DFT results

a calculation of effective masses (r2SCAN on HSE06's structure, without spin-orbit coupling) predicts that SiSeS [I212121, No. 24] has a lightest principal electron mass of 0.43 m0, an electron effective mass in the heaviest direction of 0.78 m0, a conduction-band density of states effective mass of 0.84 m0, an energy separation to the next conduction band at the CBM of 0.70 eV, a minimum energy separation to the next conduction band for states near the CBM of 0.38 eV and an average effective mass of holes of 1.36 m0.
r2SCAN predicts that K3Cu3P2 [R-3m, No. 166] has a lightest principal electron mass of 0.38 m0, an electron effective mass in the heaviest direction of 0.71 m0, a conduction-band density of states effective mass of 1.17 m0, an energy separation to the next conduction band at the CBM of 1.36 eV, a minimum energy separation to the next conduction band for states near the CBM of 1.20 eV and a hole effective mass in the lightest direction of 0.99 m0.
r2SCAN predicts that calcite-type indium(III) borate [R-3c, No. 167] has a lightest principal electron mass of 0.39 m0, an electron effective mass in the heaviest direction of 0.64 m0, a conduction-band density of states effective mass of 0.45 m0, an energy separation to the next conduction band at the CBM of 3.54 eV, a minimum energy separation to the next conduction band for states near the CBM of 3.37 eV and a hole effective mass in the lightest direction of 1.41 m0.
r2SCAN+D4 gives AuI [I41/amd] a lightest principal electron mass of 0.21 m0, an electron effective mass in the heaviest direction of 0.28 m0, a conduction-band density of states effective mass of 0.25 m0, an energy separation to the next conduction band at the CBM of 0.54 eV, a minimum energy separation to the next conduction band for states near the CBM of 0.44 eV and a hole effective mass in the lightest direction of 0.83 m0.